DFT results

Task: estimate the HSE06 result for monoclinic BaCaAg$_{4}$S$_{4}$ in C2/m.
Answer: calculated E$_{g}$ 1.72 eV

Task: estimate the optB86b-vdW result for tetragonal TaNi$_{2}$Si$_{2}$ in I4/mmm.
Answer: E$_{form}$ -0.49 eV per atom

Task: estimate the HSE06 result for orthorhombic NbPd$_{2}$ in Cmcm.
Answer: electronic density of states near the Fermi level (within about 0.2 eV) 0.641 states/eV per atom

Task: estimate the r2SCAN result for AlB2-type scandium diboride.
Answer: electronic density of states near the Fermi level (within about 0.4 eV) 0.273 states/eV per atom, ħω_p (directional average) 5.579 eV, intraband plasma frequency ω$_{p}$ (E ∥ ab) 5.707 eV, ħω_p,c 5.314 eV, ρ × λ (directional average) 10.59 10⁻¹⁶ Ω m² and basal-plane ρλ 9.959 10⁻¹⁶ Ω m²

Q: What does PET-MAD-S 1.6 (machine-learned potential) give for tetragonal MgAg$_{2}$GeSe$_{4}$ in I-4?
A: The B$_{0}$ is 47 GPa.

Q: What does HSE06 give for BaSrHgAs2 in Cmc21 (remark: doubtful: it includes the strain energy of another functional's geometry)?
A: The E$_{form}$ is -1.05 eV per atom.

Q: What does SevenNet-l3i5 (machine-learned potential) give for cubic Sc$_{2}$Hf$_{2}$O$_{7}$ in Fd-3m (remark: without LO-TO splitting)?
A: The ω$_{max}$(Γ) is 795 cm-1.

Task: estimate the r2SCAN result for tetragonal GaAl$_{2}$P$_{2}$Sb in I-4m2 (-3.6% [001] uniaxial strain).
Answer: lattice parameter along the a axis 4.075 Å, unit-cell parameter c 16.52 Å, crystal density 3.721 g cm⁻³, mean nearest-neighbour distance 2.428 Å, minimum distance from Sb to its nearest neighbors 2.592 Å and maximum first-shell Sb–neighbour separation r$_{max}$ 2.592 Å